First-principles data

Within r2SCAN+rVV10, a surface Ru atom (bonded to 9 Ru, and to C of the adsorbate; 1.2 Å below the adsorbate-free surface's top heavy atom) beside reacted HfCp2Me2 (split into C11H13Hf (on O) and CH3 (on Ru)) on Ru(0001) with a quarter monolayer of atomic oxygen adsorbed at hcp hollows in a (2×2) arrangement (coverage 0.99 per nm²) (remark: other products may be lower) is found to have a shortest Ru–Ru bond length of 2.58 Å, an upper end of the Ru–Ru bond-length range of 2.71 Å and a Ru–C(ads) bond length of 2.14 Å.